DFT results

optB86b-vdW gives MoPt<sub>2</sub> (I4/mmm) a mean Fermi velocity ⟨v<sub>F</sub>⟩ of 2.259 10⁵ m/s.
LDA predicts that V<sub>2</sub>MoFe (Fm-3m) (remark: doubtful) has a mean Fermi velocity ⟨v<sub>F</sub>⟩ of 2.564 10⁵ m/s.
SOGGA predicts that SnAgGe (F-43m) (remark: doubtful) has a mean Fermi velocity ⟨v<sub>F</sub>⟩ of 9.160 10⁵ m/s.
HSE predicts that YPd (Cmcm) (remark: doubtful) has a mean Fermi velocity ⟨v<sub>F</sub>⟩ of 5.571 10⁵ m/s.
HSE gives ZnRh<sub>2</sub>In (Fm-3m) (remark: doubtful) a mean Fermi velocity ⟨v<sub>F</sub>⟩ of 8.576 10⁵ m/s.
LDA gives Ca<sub>3</sub>Ag (P-6m2) (remark: doubtful) a mean Fermi velocity ⟨v<sub>F</sub>⟩ of 3.250 10⁵ m/s.
LAK predicts that InZn2Sn (Fm-3m) (remark: doubtful) has a mean Fermi velocity ⟨v<sub>F</sub>⟩ of 9.942 10⁵ m/s.
HSE gives TaIrGe (P-6m2) (remark: doubtful) a mean Fermi velocity ⟨v<sub>F</sub>⟩ of 5.963 10⁵ m/s.
r2SCAN+D3(BJ)-ATM predicts that Pd<sub>2</sub>In (R3m) (remark: doubtful) has a mean Fermi velocity ⟨v<sub>F</sub>⟩ of 6.725 10⁵ m/s.
revTPSS predicts that MgScIrPt (F-43m) has a mean Fermi velocity ⟨v<sub>F</sub>⟩ of 4.503 10⁵ m/s.
AM05 gives L12 TiPd3 (Pm-3m) a mean Fermi velocity ⟨v<sub>F</sub>⟩ of 2.040 10⁵ m/s.
HSE gives Lu2PdAg (P4/mmm) (remark: doubtful) a mean Fermi velocity ⟨v<sub>F</sub>⟩ of 8.065 10⁵ m/s.
HSE gives α-Ta2C (P-3m1) (-0.8% biaxial strain in the (11-20) plane) (remark: doubtful) a mean Fermi velocity ⟨v<sub>F</sub>⟩ of 4.844 10⁵ m/s.
mBEEF predicts that CsCl-type MnPd (biaxially strained by -1% in the (110) plane) (remark: not the ground state; doubtful) has a mean Fermi velocity ⟨v<sub>F</sub>⟩ of 5.493 10⁵ m/s.
GGA-PBEsol gives Al<sub>2</sub>RuPd (Fm-3m) (in the Hf<sub>2</sub>RuPd lattice) (remark: doubtful) a mean Fermi velocity ⟨v<sub>F</sub>⟩ of 4.264 10⁵ m/s.
v2-sregTM predicts that L1₂-ordered Pt<sub>3</sub>Ag ([001] axis strained by +1.6%, remaining dimensions unchanged) has a mean Fermi velocity ⟨v<sub>F</sub>⟩ of 4.177 10⁵ m/s.
OFR2 predicts that hexagonal close-packed barium (initial structure: hcp) (remark: doubtful) has a mean Fermi velocity ⟨v<sub>F</sub>⟩ of 2.323 10⁵ m/s.
HSE gives PdAg<sub>2</sub> (P-3m1) (remark: doubtful) a mean Fermi velocity ⟨v<sub>F</sub>⟩ of 10.85 10⁵ m/s.
LAK predicts that Pd3Ag (Pm-3m) (-0.75% biaxial strain in the (001) plane) (remark: doubtful) has a mean Fermi velocity ⟨v<sub>F</sub>⟩ of 3.107 10⁵ m/s.
SCAN gives Ni<sub>2</sub>AuSi (P4/mmm) (in the Ni<sub>2</sub>AuGa lattice) a mean Fermi velocity ⟨v<sub>F</sub>⟩ of 3.289 10⁵ m/s.
PBEsol+D3(BJ) gives Sr<sub>2</sub>CaAl (P4mm) (remark: doubtful) a mean Fermi velocity ⟨v<sub>F</sub>⟩ of 2.821 10⁵ m/s.
GGA-PBEsol predicts that Pd<sub>2</sub>InSn (P4/mmm) (remark: doubtful) has a mean Fermi velocity ⟨v<sub>F</sub>⟩ of 8.187 10⁵ m/s.
r2SCAN+rVV10 predicts that Ti<sub>2</sub>SiGe (Cmmm) (remark: doubtful) has a mean Fermi velocity ⟨v<sub>F</sub>⟩ of 3.299 10⁵ m/s.
HSE predicts that Au2Sn (I4/mmm) (remark: doubtful) has a mean Fermi velocity ⟨v<sub>F</sub>⟩ of 12.79 10⁵ m/s.